DFT results

Zr2TaSiC4 (space group P3m1), (11-20) biaxial strain, ε = +3%; v2-sregTM; D(E) averaged from about 0.2 eV below to about 0.2 eV above EF 0.412 states/eV per atom
Sn4MgS5 (space group R-3m); optB86b-vdW; D(E) averaged from about 0.2 eV below to about 0.2 eV above EF 0.033 states/eV per atom
MgCuGa (space group P-62m), lattice parameters set to MgCuAl values; r2SCAN; D(E) averaged from about 0.2 eV below to about 0.2 eV above EF 0.302 states/eV per atom
MgMo2Rh3 (space group P4/mmm); r²SCAN+SOC; D(E) averaged from about 0.2 eV below to about 0.2 eV above EF 0.628 states/eV per atom
NbRu2 (space group Fd-3m); optB86b-vdW; D(E) averaged from about 0.2 eV below to about 0.2 eV above EF 1.238 states/eV per atom
beta-wolfram; WC (remark: doubtful); D(E) averaged from about 0.2 eV below to about 0.2 eV above EF 0.364 states/eV per atom
TiGeS2Se2 (space group P-3m1); LDA; D(E) averaged from about 0.2 eV below to about 0.2 eV above EF 0.280 states/eV per atom
Zr2TiCu (space group P4/mmm); PBEsol; D(E) averaged from about 0.2 eV below to about 0.2 eV above EF 0.784 states/eV per atom; mean carrier speed at the Fermi energy 3.046 10⁵ m/s; VRH shear modulus G 46.71 GPa; Hill-averaged Young's modulus 123.7 GPa; elastic constant C11 182.6 GPa; elastic constant C12 64.48 GPa
TiMoSe2Te2 (space group P-6m2); rVV10+SOC; D(E) averaged from about 0.2 eV below to about 0.2 eV above EF 0.420 states/eV per atom
Zn2InAl2 (space group I4/mmm); LDA; D(E) averaged from about 0.2 eV below to about 0.2 eV above EF 0.252 states/eV per atom
Ba2Sr2Zn (space group P4/mmm); HSE06; D(E) averaged from about 0.2 eV below to about 0.2 eV above EF 1.096 states/eV per atom
AuSb (space group I4/mmm); HSE06; D(E) averaged from about 0.2 eV below to about 0.2 eV above EF 0.375 states/eV per atom; mean carrier speed at the Fermi energy 11.24 10⁵ m/s
RuNi2Ag (space group R-3m), lattice parameters set to CoNi2Ag values; r²SCAN-L; D(E) averaged from about 0.2 eV below to about 0.2 eV above EF 1.061 states/eV per atom
Y2SiSe (space group P4/mmm), on the lattice of Sc2SiSe; MS-B86bl; D(E) averaged from about 0.2 eV below to about 0.2 eV above EF 0.186 states/eV per atom; mean carrier speed at the Fermi energy 6.198 10⁵ m/s
LaPtCuGa (space group R3m); SG4; D(E) averaged from about 0.2 eV below to about 0.2 eV above EF 0.575 states/eV per atom; mean carrier speed at the Fermi energy 5.022 10⁵ m/s
PtCu2 (space group I4/mmm); r²SCAN+rVV10; D(E) averaged from about 0.2 eV below to about 0.2 eV above EF 0.343 states/eV per atom; mean carrier speed at the Fermi energy 8.463 10⁵ m/s